Calculated properties

crystal, space group, case, method, remark, minimum Li–O interatomic distance in charge state -1 [Å]
ZrO2, Pca21, interstitial Li, DD-RSH-CAM, this charge state isn't settled, 1.82